DFT results

Formula  Case  Method  Remark  Formation energy (against CH4(g), H2O(g) and H2(g)) [eV]
CH3O adsorbed on Ir(111) precovered with 2.5 Me-amd per nm²  1.61 nm² cell, Me-amd: N,N'-dimethylacetamidinate  r2SCAN+rVV10//rev-vdW-DF2  the same calculation in rev-vdW-DF2 missed its lab check on clean surfaces  1.10